DFT results

| Formula | Space group | Method | Result |
|---|---|---|---|
| FrK2As | Fm-3m, No. 225 | r2SCAN+rVV10 | mean Bader basin volume V_Bader of Fr 41.7 Å³; mean Bader basin volume V_Bader of K 22.1 Å³; mean Bader basin volume V_Bader of As 56.3 Å³ |
| VCrRuGa | F-43m, No. 216 | r2SCAN | V local moment -1.09 μ_B; Cr local moment 2.66 μ_B; Ru local moment 0.31 μ_B |
| NbRh4Ga3 | Pmma | r2SCAN | Vzz(Nb) 0.59 ×10²¹ V/m²; asymmetry parameter of the electric field gradient at Nb 0.45; abs(CQ) for Nb 4.56 MHz; highest ν_NQR(Nb) 0.747 MHz |
| Cu2Fe3Ti(PO4)6 | P1, No. 1 | r2SCAN+U | net magnetic moment μ 0.1 μB per atom |
| TaRh2Au | Pmmn, No. 59 | r2SCAN | ρλ figure of merit along the worst transport axis 22.3 ×10⁻¹⁶ Ω m² |
| Nd2Ru3Ge5 | Ibam, No. 72 | r2SCAN | calculated density 8.73 g/cm³ |
| CsCeSnS4 | P2_1/m, No. 11 | HSE06 | calculated bandgap energy 3.1 eV |
| Na3InS3 | C2/c, No. 15 | r2SCAN+rVV10 shifted to the HSE06 gap | static refractive index n(0) 1.98; ε∞ 3.91; refractive index at 589 nm 2.06; double refraction at long wavelengths 0.071; refractive-index anisotropy at 589 nm 0.082; Abbe number Vd 16 |
| Ac3PaP2N8 | P-3m1, No. 164 | r2SCAN shifted to the HSE06 gap | index of refraction at 589 nm for light polarized perpendicular to the c-axis 2.57; real part of the refractive index for E ∥ c at 589 nm 2.63 |
| (O2)BiF6 | P-1 | r2SCAN+rVV10 | elastic stiffness C11 37.6 GPa; elastic stiffness C12 12.4 GPa; elastic stiffness C13 11.3 GPa; elastic stiffness C22 28.4 GPa; elastic stiffness C23 13.5 GPa; elastic stiffness C33 44.4 GPa |
| CsP2AtO8 | C2/m, No. 12 | HSE06 | calculated bandgap energy 4.4 eV |
| CaZrTi2O7 | C2 | r2SCAN shifted to the HSE06 gap | static refractive index n(0) 1.95; ε∞ 3.81; refractive index at 589 nm 2.00; double refraction at long wavelengths 0.027; refractive-index anisotropy at 589 nm 0.032; Abbe number Vd 31 |